According to DFT (PBEsol), the cubic Mo1 V1 (110) surface (Pm-3m) has a surface energy of 3.00 J/m^2. According to r2SCAN meta-GGA, the (110) surface of ScVRu2 (P4/mmm) has a surface energy of 2.37 J/m^2. At the r2SCAN meta-GGA level, the orthorhombic Ga7 Li3 N8 (001) surface (Pmc2<sub>1</sub>) shows a surface energy of 0.72 J/m^2. According to r2SCAN meta-GGA, the hexagonal Mo1 N7 Ta6 (10-11) surface (P-62m) has a surface energy of 2.92 J/m^2. According to r2SCAN meta-GGA, the monoclinic Ir1 Nb7 O40 Re1 Ta7 (110) surface (Cm) (remark: may be polar) has a surface energy of 0.80 J/m^2. According to r2SCAN meta-GGA, the rhombohedral C2 Na1 O6 Sc1 (0001) surface (R-3) has a surface energy of 0.43 J/m^2. According to r2SCAN+rVV10, the rhombohedral I12 Ni1 Sc7 (11-20) surface (R-3) has a surface energy of 0.21 J/m^2. At the r2SCAN meta-GGA level, the hexagonal Ge1 O3 Tl2 (21-30) surface (P6<sub>3</sub>/mmc) (remark: perhaps lowered by a distortion) shows a surface energy of 0.25 J/m^2. At the r2SCAN+rVV10 level, the (112) surface of CaAc2ZrTe6 (P21/c) shows a surface energy of 0.61 J/m^2. At the r2SCAN meta-GGA level, the monoclinic Al1 Fe2 Pt3 (10-1) surface (P2<sub>1</sub>/m) shows a surface energy of 2.02 J/m^2. According to r2SCAN+rVV10, the hexagonal Cs1 Ga1 In4 Pt3 (0001) surface (P6/mmm) (same facet, different termination) (remark: perhaps lowered by a distortion) has a surface energy of 0.41 J/m^2. According to r2SCAN+rVV10, the (011) surface of RbSiF5 (P212121) (remark: perhaps lowered by a distortion) has a surface energy of 0.29 J/m^2. According to r2SCAN+rVV10, the π-SnSe (100) surface (P2<sub>1</sub>3) (remark: perhaps lowered by a distortion) has a surface energy of 0.40 J/m^2. According to r2SCAN meta-GGA, the rhombohedral Ge1 O12 P3 Sb1 (01-12) surface (R-3) has a surface energy of 0.90 J/m^2. According to r2SCAN meta-GGA, the tetragonal O7 W2 (001) surface (I-4) has a surface energy of 0.68 J/m^2. According to DFT (PBEsol), the rhombohedral N8 O2 Ti9 (0001) surface (R-3m) has a surface energy of 0.01 J/m^2. At the r2SCAN meta-GGA level, the orthorhombic Co2 Mn5 N1 (010) surface (Cmmm) shows a surface energy of 1.10 J/m^2. At the r2SCAN+rVV10 level, the cubic N4 Sn1 Zr2 (100) surface (Fd-3m) shows a surface energy of 1.86 J/m^2. At the r2SCAN meta-GGA level, the (010) surface of Li3Ti8N12 (Cmmm) shows a surface energy of 1.05 J/m^2. At the r2SCAN meta-GGA level, the tetragonal Ag3 As4 Ge5 P2 (100) surface (I-42m) shows a surface energy of 0.93 J/m^2. According to r2SCAN meta-GGA, the orthorhombic Ga2 La2 O7 Sr1 (010) surface (Ama2) has a surface energy of 1.24 J/m^2. At the r2SCAN meta-GGA level, the (201) surface of Ba2LuGaSnO3 (P4/nmm) shows a surface energy of 0.73 J/m^2. According to r2SCAN meta-GGA, the (11-22) surface of Ta2MnAl3 (P63/mmc) has a surface energy of 2.16 J/m^2. According to r2SCAN+U+rVV10, the monoclinic H4 Mn1 O6 P2 (40-1) surface (C2/c) has a surface energy of 0.20 J/m^2. At the r2SCAN meta-GGA level, the hexagonal Al1 Nb3 O6 (0001) surface (P6<sub>3</sub>22) (remark: may be polar) shows a surface energy of 1.69 J/m^2. According to r2SCAN meta-GGA, the (100) surface of Zn2As2O7 (C2/c) has a surface energy of 0.55 J/m^2. According to r2SCAN meta-GGA, the triclinic La1 Mo1 O28 Si8 Y6 (1-10) surface (P1) has a surface energy of 1.15 J/m^2. According to r2SCAN meta-GGA, the (101) surface of Mn11Pd21 (P4/mmm) has a surface energy of 1.73 J/m^2. At the r2SCAN meta-GGA level, the trigonal Al2 Be1 C2 (11-20) surface (P-3m1) shows a surface energy of 1.97 J/m^2. At the r2SCAN meta-GGA level, the (210) surface of SrAcAlTiO6 (P4/nmm) shows a surface energy of 1.47 J/m^2. At the r2SCAN meta-GGA level, the rhombohedral Ge3 Rh5 (10-11) surface (R-3m) shows a surface energy of 1.72 J/m^2. At the r2SCAN meta-GGA level, the hexagonal C1 Mo2 Si1 (20-21) surface (P6<sub>3</sub>/mmc) shows a surface energy of 1.52 J/m^2.